1. Ta2MoAs6 in C222: PET-OMAD-S (machine-learned potential) (remark: doubtful: it relaxed to a cell whose proportions differ from the given one's by over 8%) lowest optical phonon at the zone centre (negative if imaginary) 43.84 cm⁻¹